DFT results

Within r²SCAN, LaNiGa₂(100) surface (No. 65) (6.4 Å thick layer) (remark: doubtful: it includes the strain energy of another functional's geometry) is found to have a specific surface energy of 1.3 J/m2.

Within PET-MAD-S 1.6 (machine-learned potential), L10 PdAu(110) surface (6.0 Å thick layer) is found to have a specific surface energy of 1.4 J/m2.

MgCd₂SeTe₂(112̄0) surface (No. 156) (4.5 Å thick layer) was studied in MACE-MPA-0 (machine-learned potential), where its specific surface energy equals 0.2 J/m2.

B2 ScAg(110) surface (4.9 Å thick layer) was studied in PBE, where its specific surface energy equals 1.1 J/m2.

Within WC, TiAu₄(110) surface (No. 87) (13.6 Å thick layer) (remark: doubtful: it includes the strain energy of another functional's geometry) is found to have a specific surface energy of 1.4 J/m2.

marcasite-type CuSe₂(010) surface (9.2 Å thick layer) was studied in PBE (remark: doubtful: it includes the strain energy of another functional's geometry), where its specific surface energy equals 0.1 J/m2.

Within SevenNet-0 (machine-learned potential), ordered W₀.₅Mo₀.₅Si₂(100) surface (No. 12) (15.6 Å thick layer) is found to have a specific surface energy of 1.2 J/m2.

Within EAM (force field), W₂Mo(010) surface (No. 69) (4.5 Å thick layer) is found to have a specific surface energy of 2.4 J/m2.

Within r²SCAN, the (10-10) surface of wurtzite InP (P63mc) (3.6 Å film) (remark: doubtful: it includes the strain energy of another functional's geometry) is found to have a specific surface energy of 0.5 J/m2. Experiment gives InP (F-43m) a surface energy of 0.86 J/m² ((110) face, fracture surface energy).

Within MEAM (force field), Mn(111) surface (No. 225) (14.2 Å thick layer) is found to have a specific surface energy of 1.3 J/m2.

PtSeTe(112̄0) surface (No. 156) (3.9 Å thick layer) was studied in PET-OMat-S (machine-learned potential), where its specific surface energy equals 0.5 J/m2.

ordered NiGe₀.₅Si₀.₅(010) surface (No. 26) (17.2 Å thick layer) was studied in PBE, where its specific surface energy equals 1.9 J/m2.

Within LDA, NiPt(101̄0) surface (No. 166) (4.6 Å thick layer) is found to have a specific surface energy of 2.4 J/m2.

Within WC, the (110) surface of half-Heusler ScPdSb (F-43m) (8.9 Å film) (remark: doubtful: it includes the strain energy of another functional's geometry) is found to have a specific surface energy of 1.4 J/m2.

Within PET-OMAD-S (machine-learned potential), the (001) surface of rock-salt ZrN (Fm-3m) (11.5 Å film) is found to have a specific surface energy of 1.5 J/m2.

PtPdSe₂S₂(001) surface (No. 14) (5.6 Å thick layer) was studied in PBEsol, where its specific surface energy equals 0.2 J/m2.